Calculated properties

[PBEsol0] Al6Fe3Ti2Hf [Imm2]: calculated band gap = 1.7 eV
[HSE06] Ti2GeN [P63/mmc]: calculated band gap = 0.0 eV
[MS-B86bl] Ru2ZrSi [Fm-3m], on the lattice of TiRu2Si: calculated band gap = 0.4 eV
[DD-RSH-CAM] WCaRaBaO6 [F-43m]: calculated band gap = 5.5 eV